Computed values

formula & case & method & remark & result \\
\hline
Rh adatoms on Rh(100) & periodic surface cell of 1.16 square nanometres & r2SCAN+rVV10//rev-vdW-DF2 & not checked against measurements; at best metastable in rev-vdW-DF2; lies above a mixture of thinner and denser layers in rev-vdW-DF2 & mean formation energy per adsorbate under Rh-rich conditions (μ_Rh of the bulk solid) at 15.5 nm⁻² 0.15 eV \\
an adlayer of N(CH3)2 on Al-terminated Ni2Al3(10-11) & 1.21 nm² cell & RPBE//rev-vdW-DF2 & not checked against measurements; the surface itself rearranges; may be far too high, as forms that rebuild the surface were set aside & ΔE$_{f}$ per adsorbate at θ = 6.6 nm⁻² (ref. CH$_{4}$(g), NH$_{3}$(g), H$_{2}$(g)) 3.18 eV \\